Calculated properties

| Crystal | Symmetry | Theory | Result |
|---|---|---|---|
| Pt6ScZr | P4/mmm, tetragonal | r²SCAN, from the Fermi surface | mean plasma energy ħω_p 3.49 eV |
| CsCu5Se3 | Pmma, orthorhombic | HSE06 with spin-orbit coupling, on the junction's k-mesh | theoretical energy gap Eg of the crystal forming the junction (spin-orbit interaction included) 0.95 eV |